harmonic transition-state theory on rev-vdW-DF2 run on decomposition step of surface-bound cyclic CH2CH2CH2CH2CH2CH to cyclic CH2CH2CH2CH2CHCH plus adsorbed H on Mo(111) (remark: this method missed its lab check on barriers) finished: log10 of the forward rate constant in s⁻¹ (200 °C) = 10.7, log10 of the forward rate constant in s⁻¹ (300 °C) = 11.1, log10 of the forward rate constant in s⁻¹ (400 °C) = 11.4, log10 of the backward rate constant in s⁻¹ (300 °C, per site at unit coverages) = 6.3
r2SCAN+rVV10 run on Pb-doped polar orthorhombic ZrO2 (Pca2₁) with Pb on 9.38% of cation sites and charge-compensating vacancies on 4.69% of O sites, mechanically free, single SQS configuration Zr29Pb3O61, uniform polarization flip, spacer layers turn polar and polar layers turn into spacers (remark: not checked against measurements) finished: switching barrier = 49.5 meV per formula unit, energy of the reversed state relative to the start, with the dopants left in place = 49.1 meV per formula unit, spontaneous polarization (half the charge switched along c) = 39.3 μC/cm²
r2SCAN-D4//ωB97X-D3(BJ) run on gas-phase reaction Ru(C2H5)Cp(CO)2 + B(OH)(OSiH3)2 → Ru(OB(OSiH3)2)Cp(CO)2 + C2H6, second reactant: a molecular model of boron's hydroxyl; surface modeled: silica (remark: not checked against measurements) finished: transition-state enthalpy at 298 K (relative to the separated reactants, singlet path, step 2 of 2) = 147.7 kJ/mol
optB88-vdW//rev-vdW-DF2 run on CF3C(O)CC(O)CF2O adsorbate on Cu(111) (remark: the same calculation in rev-vdW-DF2 missed its lab check) finished: formation energy (against H2O(g), CH4(g), HF(g) and H2(g)) = 9.80 eV
B3LYP-D4/C-PCM run on the third transition state in the aqueous cleavage of the Si-O bond of SiF3-OSi(OH)3 (a cluster model of SiO2) by water (helped by H2PO4⁻), 3 further explicit waters, etchant at 1 mol/L, associative path; at this point: H transfer finished: Si-O distance (bond to the leaving group) = 1.866 Å, magnitude of the imaginary frequency = 282 cm-1
B3LYP-D4/C-PCM run on the second transition state in the aqueous cleavage of the Si-H bond of SiH(SiH3)2-H (a cluster model of silicon) by water (helped by ethylenediamine), 3 further explicit waters, etchant at 1 mol/L, associative path; at this point: Si-H breaks and H transfer finished: Si-H distance (bond to the leaving group) = 1.982 Å, magnitude of the imaginary frequency = 1141 cm-1
rev-vdW-DF2 run on As in place of one Al atom 2.2 Å below the Al/Ir-terminated IrAl(110) surface (remark: this method missed its lab check on pure metals) finished: substitution energy (As taken from gaseous AsH3 minus 3/2 H2, Al returned to solid Al) = 1.85 eV, segregation energy (from the like site 4.4 Å deep, negative if this site is favored) = -0.76 eV
r2SCAN-D4//ωB97X-D3(BJ) run on the gas-phase dissociative electron attachment e⁻ + AlH(NEt2) → AlH⁻ + NEt2 (remark: not checked against measurements) finished: thermochemical threshold energy at 0 K = 2.15 eV
BEEF-vdW on rev-vdW-DF2 geometries run on H-terminated Si(111) (one H per surface Si atom), ordered monolayer of the alkyne C12H5F17 (Si-H* + R-C≡CH → Si-CH=CHR*, R = 1H,1H,2H,2H-perfluorodecyl) (remark: this kind of calculation missed its lab check) finished: packing density with the lowest energy per molecule (out of 2.23, 2.61 and 3.13) = 3.13 molecules/nm²
rev-vdW-DF2//r2SCAN+rVV10 run on fluorinated monoclinic ZrO2(-111) surface at a F coverage of 18.0 nm⁻², etch step *ZrF5 + *O + HF(g) + H2O(g) → *ZrF5-F + *O-H + H2O(g) (HF splitting its H-F bond over ZrF5 and O, with H2O as the proton's relay), surface area of 1.33 nm² per cell (remark: not checked against measurements; other bonds change too; the product is barely a minimum; the product isn't quite the equation's; the surface is metastable, as it has a lower form) finished: reaction energy (from the separated reactants to the adsorbed products, before desorption) = -0.47 eV, desorption energy of the gaseous product = 0.69 eV
HSE06 run on beta-silicon nitride (P63/m, hexagonal), O–P defect pair (O_N–P_Si), global-minimum configuration found for each charge state (remark: not checked against measurements) finished: change in formation energy at a hydrostatic volume change of -1.5% (charge 0) = -3 meV, change in formation energy at a hydrostatic volume change of +1.5% (charge 0) = -9 meV, change in formation energy at -2% biaxial strain in the (001) plane (charge 0) = 165 meV, change in formation energy at +2% biaxial strain in the (001) plane (charge 0) = -276 meV, change in formation energy at -1% strain under uniaxial stress along [100] in the most favourable orientation (charge 0) = -16 meV, change in formation energy at +1% strain under uniaxial stress along [100] in the most favourable orientation (charge 0) = -72 meV
PBEsol on rescaled r2SCAN geometries run on Al3Sc (scandium trialuminide) (Pm-3m, cubic), freestanding 0.72 nm (110) film, thickness 5 atomic layers, two Al-terminated surfaces, plus an ordered top-side O adlayer, areal density 4.2 at./nm², T = 300 K, I ∥ [1-10] (remark: not checked against measurements) finished: ballistic conductance per width (Fermi level shifted by -0.2 eV) = 3.47 G₀/nm, ballistic conductance per width (Fermi level shifted by -0.1 eV) = 2.88 G₀/nm, ballistic conductance per width (Fermi level shifted by +0.1 eV) = 2.97 G₀/nm, ballistic conductance per width (Fermi level shifted by +0.2 eV) = 3.16 G₀/nm
B3LYP-D4/C-PCM with no outer waters run on [Cu(HS)(H2O)4]+ in aqueous media, square pyramidal, doublet; ligand, in any protonation state: sulfide finished: O-H bond length of the most positive H = 0.973 Å, zero-point energy = 280.9 kJ/mol, coordination number of Cu = 5
r2SCAN-D4//ωB97X-D3(BJ) run on gaseous SeF5, name: selenium pentafluoride (remark: this method's mean absolute error is over its lab check's limit) finished: adiabatic electron affinity = 4.99 eV
r2SCAN run on O vacancy with 2 La in place of Hf and Zr beside it near the interface of orthorhombic Hf0.5Zr0.5O2(100) on amorphous SiO2, in orthorhombic Hf0.5Zr0.5O2, 0.3 Å from interface 1 (remark: one site in one model; shallow levels aren't counted) finished: stable charge with the Fermi level at the VBM of orthorhombic Hf0.5Zr0.5O2 = 0.00 e, stable charge with the Fermi level at the CBM of orthorhombic Hf0.5Zr0.5O2 = -2 e
B3LYP-D4/C-PCM run on the first intermediate in the aqueous cleavage of the Si-N bond of Si(NH2)2-NH in the ring Si(NH2)2NH(SiH2NH)2 (a cluster model of silicon nitride) by H3PO4, 3 further explicit waters, etchant at 1 mol/L, associative path; at this point: adduct finished: Si-N distance (bond to the leaving group) = 1.787 Å, Si-O distance (new bond) = 1.809 Å, angle between the new bond and the bond to the leaving group = 93 degrees
LAK on r2SCAN geometries run on non-crystalline InGaZnO4, Ga atom (neighbours O at 1.89, 1.94, 1.97 and 2.00 Å; H at 1.59 Å; nearest metal Ga at 2.79 Å; 1.59 Å from the defect) at interstitial H (charge -1; as H on metal; nearest metals Ga at 1.6 Å, Zn at 1.8 Å, Ga at 2.9 Å, In at 3.0 Å and Ga at 3.2 Å) (remark: such values missed their lab check; a learned potential made the glass; usually not the lowest form at this charge) finished: quadrupole coupling C_Q of ⁷¹Ga = 24.1 MHz, field-gradient asymmetry η = 0.67
HSE06 on r2SCAN geometries run on a-InGaZnO (In:Ga:Zn = 4:1:1), In atom (bonded to 6 O; 3.88 Å from the defect) at an O vacancy holding two H (charge 0; as two H on metals; the missing O was bonded to 2 In, 1 Ga and 1 Zn; nearest metals Ga at 2.0 Å, In at 2.4 Å, Zn at 2.4 Å, In at 2.5 Å and In at 3.2 Å) (remark: such values missed their lab check, which had only other elements; a learned potential made the glass) finished: quadrupole coupling C_Q of ¹¹⁵In = 143 MHz
r2SCAN+rVV10 run on germanium-doped wurtzite Al0.67Sc0.33N (12.5% of the cation sites) with 4.17% compensating cation vacancies, no applied stress, one quasirandom Al24Sc16Ge6N48 supercell, single-domain homogeneous reversal by way of the h-BN-type structure finished: mean travel of the anions relative to the cations = 1.018 Å, effective charge of an anion over its travel = -3.07 e
HSE06 ΔSCF on r2SCAN+rVV10 geometries run on a-Al2O3 with OH coverage of 7.2 nm⁻², Cl atom (bonded to Si; accepting 2 H bonds from O) of intact adsorbed SiH3Cl, surface concentration Γ = 0.90 nm⁻² (remark: its lab check passed, but had no case like this; one small patch, and a learned potential made the glass; the surface is metastable, as it has a lower form; a bond of the surface opens) finished: core-level Cl 2p3/2 binding energy (from the vacuum level of the adsorbate-free surface, calibrated to one measured line) = 203.37 eV
LAK on r2SCAN geometries run on a-InGaZnO (In:Ga:Zn = 2:1:1), In atom (bonded to 4 O; to 6 O without the defect; 3.24 Å from the defect) at interstitial H (charge -1; as a hydroxyl; nearest metals Ga at 2.5 Å, Ga at 2.6 Å, In at 2.7 Å, In at 2.7 Å and In at 2.8 Å) (remark: such values missed their lab check, which had only other elements; a learned potential made the glass; metals trap two of the electrons, and in HSE06 such forms are almost never as stable as charge +1; includes a lasting rearrangement of the glass; the sign means little, as η is near 1) finished: quadrupole coupling C_Q of ¹¹⁵In = -97 MHz
ωB97M-V//ωB97X-D3(BJ) run on reaction of HfI4 with HCl to form HfClI3 and HI in the gas phase (remark: this method missed its lab check on activation energies) finished: activation enthalpy at 298 K (from separated reactants, singlet path) = 27.3 kJ/mol
transition-state theory on rev-vdW-DF2//r2SCAN+rVV10 run on TiN(100) (clean surface), reaction Hf(OiPr)4 → C12H27HfO4* + H* (by C-H scission, with the H going to the surface's N; Hf(OiPr)4 = tetraisopropoxohafnium), 1.78 nm² slab cell, gas phase at 10 Pa (remark: this method missed its lab check on sticking probabilities) finished: log10 of the rate constant of the reaction from the adsorbed state in s⁻¹ (250 °C) = 1.2
r2SCAN+rVV10 run on Al,Ti-codoped polar orthorhombic (Pca2_1) HfO2 with Al on 6.25% and Ti on 3.12% of the cation sites and compensating vacancies on 1.56% of the O sites, zero stress, single Hf29Al2TiO63 SQS, lowest-energy unconstrained switching path found, 32 f.u. reversed (remark: the saddle is unconfirmed) finished: volume per cation site (at the transition state) = 32.93 Å³, theoretical band gap (at the transition state) = 3.61 eV
PBE0-D3(BJ) run on the gas-phase reaction Si3H8 + H2O → SiH(SiH3)2(OH) + H2 finished: magnitude of the transition state's imaginary frequency = 1172 cm-1, O-H distance in the transition state (breaking bond) = 1.115 Å, Si-H distance in the transition state (breaking bond) = 1.815 Å, H-H distance in the transition state (forming bond) = 1.163 Å, Si-O distance in the transition state (forming bond) = 1.871 Å
r2SCAN + Boltzmann transport with a constant mean free path run on Ni2P4Sr (Fddd, orthorhombic), r2SCAN-relaxed structure, a < b < c (remark: this method missed its lab check; the bands' parts of the mean Hall coefficient nearly cancel, so unequal scattering could change even its sign) finished: apparent carrier density from the size of the mean Hall coefficient at 295 K = 6.29 ×10²² cm⁻³, Hall mobility at 295 K per nm of mean free path = 0.405 cm²/(V s)
rev-vdW-DF2 run on CH3CH2CHCH2_ads on ruthenium (10-11) finished: shortest bond from adsorbate C to surface Ru = 2.15 Å, shortest bond from adsorbate H to surface Ru = 2.01 Å, longest C-H bond length within the adsorbate = 1.15 Å, longest C-C bond length within the adsorbate = 1.52 Å
PBE0-D3(BJ)//ωB97X-D3(BJ) run on the gas-phase dissociation Ru(cod)(CO) → Ru(cod) + CO, cod: 1,5-cyclooctadiene (remark: not checked against measurements) finished: bond dissociation energy at 0 K = 1.84 eV
HSE06 on r2SCAN geometries run on amorphous InGaO_x (In/Ga = 1/5), O atom (bonded to 2 In and 2 Ga; 3.91 Å from the defect) at interstitial H (charge -1; as H on metal; nearest metals Ga at 1.5 Å, Ga at 2.5 Å, In at 2.5 Å, Ga at 3.0 Å and Ga at 3.2 Å) (remark: such values missed their lab check; a learned potential made the glass; usually not the lowest form at this charge; includes a lasting rearrangement of the glass; the sign means little, as η is near 1) finished: quadrupole coupling C_Q of ¹⁷O = 3.50 MHz
scalar-relativistic r2SCAN run on pair of neutral Fe and Re atoms in vacuum, Φ = V/VC, with VC the bare-nucleus Coulomb repulsion, lowest electronic state found (remark: not checked against measurements) finished: screening function (0.7 Å apart) = 0.0174, screening function (0.8 Å apart) = 0.0110, screening function (0.9 Å apart) = 0.00707
HSE06 ΔSCF run on SiO2 on the polar faces of GaN, Ga atom (bonded to 4 N at 1.84 to 1.97 Å; 1.8 Å from the defect's centre; 1.5 Å into the GaN from the interface at the N face (000-1) of GaN) at an N dangling bond (backed by three Ga) (charge -1; 1.0 Å into the GaN from the interface at the N face (000-1) of GaN) in a stack (remark: atoms' shifts narrowly missed their lab check; one small model of the interface) finished: core-level Ga 2p binding-energy shift (relative to the mean line inside the GaN without the defect) = -1.06 eV
r2SCAN run on amorphous InZnO_x (In/Zn = 2/1), O atom (bonded to 3 In and 1 Zn; 3.32 Å from the defect) at interstitial H (charge -1; as a hydroxyl; nearest metals Zn at 2.5 Å, Zn at 2.6 Å, In at 2.6 Å, In at 2.6 Å and In at 2.8 Å) (remark: not checked against measurements; a learned potential made the glass; it may ionize in a larger cell; metals trap two of the electrons, and in HSE06 such forms are almost never as stable as charge +1; includes a lasting rearrangement of the glass; without the cell's charged background, about 0.2 eV higher per unit of positive charge; with the core hole its sign may differ) finished: initial-state O 1s binding-energy shift (relative to its element's mean in the defect-free film) = -0.12 eV, initial-state O 1s binding-energy shift (relative to the same atom without the defect) = -0.39 eV